gas-phase reaction HfI4 + cyclo[NHSiH2NHSiH2] → Hf(cyclo[NSiH2NHSiH2])I3 + HI, second reactant: a molecular model of a silazane ring of two Si; surface modeled: silicon nitride by r²SCAN-D4//ωB97X-D3(BJ) (remark: not checked against measurements; a structure keeps a stray imaginary mode) → enthalpy change from reactants to products at 298 K 26.0 kJ/mol
orthorhombic Pbca (antipolar) Hf0.5Zr0.5O2 doped with Sc at a 6.25% cation-site fraction and O-deficient through 1.56% compensating and 1.56% uncompensated O-site vacancies, fully relaxed, single Hf15Zr15Sc2O62 SQS by r²SCAN+rVV10 (remark: not checked against measurements) → theoretical energy gap (counting any defect levels) 1.5 eV
bare (100) face of TiN, reaction [C6H6N]* + Ru(EtCp)2 → EtCp* + [C6H6N]Ru(EtCp)* (Ru(EtCp)2 = bis(ethylcyclopentadienyl)ruthenium) at a full inhibitor layer of aniline (bound by aniline → C6H6N* + ½ H2; 4.5 per nm²), less one molecule per cell,, A = 1.78 nm² per cell by optB88-vdW//r²SCAN+rVV10 (remark: not checked against measurements; a lower path may exist; from a constrained structure, not a true saddle) → transition-state energy relative to the separated reactants 3.99 eV
M-phase (P21/c) HfO2 (-111) film with 5 layers of metal ions and vacuum on both sides, NH-for-O exchange at a coverage of 2 per 44 Å² on each surface by r²SCAN+rVV10 (remark: not checked against measurements) → effective coordination number in cation layer 1 from the surface, averaged over both faces 6.0, effective coordination number in cation layer 2 from the surface, averaged over both faces 6.8, effective coordination number in cation layer 3 from the surface, averaged over both faces 6.7
IrSi (space group No. 62), freestanding NW (wire axis ∥ [001], D = 0.59 nm), 12-atom Ir6Si6 repeat unit by RPBE on rescaled r²SCAN geometries (remark: partly reconstructed from the ideal cut; its moments gain little, and may vanish with more k-points) → largest atomic moment, m_max 0.34 Bohr magnetons, lowest signed atom-resolved magnetic moment (positive along the largest moment) 0.00 Bohr magnetons, net total of the atom-resolved magnetic moments (12-atom cell) 0.70 Bohr magnetons
gas-phase reaction CoCp(CO)2 + Si(NH2)4 → Co(NHSi(NH2)3)(CO)2 + CpH, second reactant: a molecular model of an amino group; surface modeled: silicon nitride by ωB97X-D3(BJ) (remark: another of the model's groups binds in the highest saddle, which may lie too low) → entropy of the singlet transition state relative to the separated reactants at 298 K and 1 bar -182.6 J/(mol K), zero-point energy of the singlet transition state relative to the separated reactants -9.2 kJ/mol
β-Si3N4(0001) with 6.0 OH and 6.0 NH per nm², bis(ethylcyclopentadienyl)ruthenium adsorbed on a full inhibitor layer of bis(dimethylamino)dimethylsilane (bound by SiMe2(NMe2)2 + H* → SiC4H12N* + C2H7N; 2.0 per nm²), 1.50 nm² cell by transition-state theory on r²SCAN+rVV10 (remark: not checked against measurements; the slab has a lower form; with estimated vibrations) → lg(k_des/s⁻¹), molecular desorption, T = 150 °C 12.6
the gas-phase reaction Ir(Me-amd)(CO)2 + NH3 → Ir(NH2)(CO)2 + HMe-amd, Me-amd: N,N'-dimethylacetamidinato by r²SCAN-D4//PBE0-D3(BJ) (remark: not checked against measurements) → reaction enthalpy change, ΔH_rxn (298 K) 111.1 kJ/mol
hydrogen interstitial close to the amorphous HfO2/amorphous In3GaZn2O8 interface, 6.2 Å inside a-HfO2 from interface 2, coordinated by 1 O (q = +1) or 3 Hf (q = -1), E_F = E_V of a-In3GaZn2O8, H2 molecule reference by HISS (remark: one site in one model; the H stays a proton, with its electrons on the stack's own atoms; a charge may be bound only by the small cell; not checked against measurements) → defect formation energy in charge state 0 2.80 eV
elementary step (CH3)2NNH2* → CH3N(CH2)NH2* + H* on β-Mo2N(001) (Mo/N termination) by r²SCAN+rVV10//rev-vdW-DF2 (remark: not checked against measurements) → reaction energy with each species adsorbed separately -0.49 eV
atomic H adsorbed on Si-terminated CoSi2(111) precovered with 1.3 Co(Cp) per nm², in-plane cell area 1.49 nm² by RPBE//rev-vdW-DF2 (remark: the same calculation in rev-vdW-DF2 missed its lab check on clean surfaces) → ΔE_f (vs. H2(g)) -0.18 eV
HCl + Si(OH)(OSiH3)3 reaction yielding H2O + SiCl(OSiH3)3 in water, undissociated species, c = 1 mol/L, pure H2O as implicit solvent only by LC-ωPBE-D3(BJ)/SMD//B3LYP-D4 (remark: checked against only a few measurements) → Gibbs free energy of reaction at 25 °C 7.4 kJ/mol
BF(a) → B(a) + F(a) dissociation step on the Mo(111) facet by RPBE//rev-vdW-DF2 (remark: not checked against measurements) → reaction energy with each species adsorbed separately -0.26 eV
interstitial C near the interface of SiO2 on 4H-SiC(11-20), 0.9 Å into the amorphous SiO2 from interface 1, bonded to 1 C + 2 Si at charge +2, bonded to 1 C + 2 Si at charge -2 by r2SCAN (remark: one site in one model; includes a wider rearrangement of the stack; the same calculation in HSE06 missed its lab check) → (+1/0) charge transition level above the VBM of 4H-SiC 0.61 eV
gas-phase reaction RuO4 + Si(NH2)(OSiH3)3 → RuO3(OSi(OSiH3)3)(NH2), second reactant: a molecular model of an amino group on oxide; surface modeled: silicon oxynitride by PW6B95-D3(BJ)//ωB97X-D3(BJ) (ωB97X-V for some structures) (remark: not checked against measurements; one step's saddle wasn't found in DFT) → singlet TS enthalpy at 298 K with respect to the isolated reactants (step 2 of 2) 67.8 kJ/mol
polar orthorhombic HfO2 (space group 29) with cation-site Al at 6.25% and compensating O vacancies on 1.56% of the O sublattice, (111) epitaxial film, biaxial strain of -2%, alloy modelled by one Hf30Al2O63 SQS, spatially uniform switching via a tetragonal structure by HSE06 on r²SCAN+rVV10 geometries (remark: not checked against measurements; the polar phase is strongly distorted; the tetragonal structure is distorted) → energy barrier to polarisation reversal, ΔE_b 40.4 meV per formula unit